Simulation summary

## Mo3Si [Pm-3n], bound C–vacancy pair, with the vacancy on the Si site,, C adjacent to 6 Mo
r2SCAN meta-GGA results
remark: not checked against measurements
binding energy of interstitial C to the vacancy (positive if they attract, without zero-point energy): 2.62 eV
binding energy of interstitial C to the vacancy (positive if they attract, with zero-point energy): 2.68 eV